Calculated properties

orthorhombic NiMn₂O₄ (nickel manganite) (space group No. 74), neutral nickel vacancy (VNi), 28-atom cell, from the pure elements | DFT-r2SCAN (remark: doubtful: two programs disagree under PBEsol) | energy of formation: 2.73 eV
rhombohedral Zn₂Ga₃Al₆ (space group No. 166), neutral gallium-on-zinc antisite defect (GaZn), 44-atom cell, from the pure elements | r²SCAN+SOC | energy of formation: 0.09 eV
tetragonal Nb₃Ru (space group No. 123), neutral niobium vacancy (VNb) (next to 4 Nb and 4 Ru), 32-atom cell, Ru-rich | PET-MAD-S 1.6 (machine-learned potential) | energy of formation: 2.59 eV
hexagonal Ba₅Sb₃ (space group No. 193), neutral barium vacancy (VBa) (14-fold site), 32-atom cell, Sb-rich | MACE-MPA-0 (machine-learned potential) | energy of formation: -1.09 eV
tetragonal HfRh₂Zn (space group No. 123), neutral hafnium vacancy (VHf), 32-atom cell, from the pure elements | SevenNet-0 (machine-learned potential) | energy of formation: 3.17 eV
monoclinic Ge₄Si₁₁C (space group No. 8), neutral silicon vacancy (VSi) (site 4 of 11), 32-atom cell, from the pure elements | DFT-r2SCAN (remark: doubtful: it includes the strain energy of another functional's geometry) | energy of formation: 2.87 eV
In4Sb3Se (space group I-42m), neutral In-on-Sb antisite (site 1 of 2), 32-atom cell, from the pure elements | DFT-r2SCAN | energy of formation: -0.44 eV
tetragonal Ba₂RhPdGa (space group No. 129), neutral gallium vacancy (VGa), 30-atom cell, from the pure elements | DFT (LDA) (remark: doubtful: it includes the strain energy of another functional's geometry) | energy of formation: 2.66 eV
monoclinic In₃Ga₂Al₂Sb₇ (space group No. 8), neutral antimony vacancy (VSb) (site 5 of 7), 42-atom cell, from the pure elements | PBEsol+D3 (remark: doubtful: it includes the strain energy of another functional's geometry) | energy of formation: 2.24 eV
monoclinic ordered Cd₀.₂Zn₀.₈S (space group No. 8), neutral cadmium-on-zinc antisite defect (CdZn) (site 1 of 4), 30-atom cell, from the pure elements | PET-OMAD-S (machine-learned potential) | energy of formation: 0.49 eV
trigonal Au₄In₃Sn₂Sb (space group No. 156), neutral tin-on-gold antisite defect (SnAu) (next to 1 Au, 1 In and 6 Sn), 30-atom cell, from the pure elements | r²SCAN-L (remark: doubtful: it includes the strain energy of another functional's geometry) | energy of formation: 0.97 eV
trigonal ordered In₀.₁₂₅Ga₀.₈₇₅Se₀.₆₂₅S₀.₃₇₅ (space group No. 156), neutral gallium self-interstitial (Gaᵢ), 48-atom cell, from the pure elements | HSE06+D3(BJ) (remark: doubtful: it includes the strain energy of another functional's geometry) | energy of formation: 2.02 eV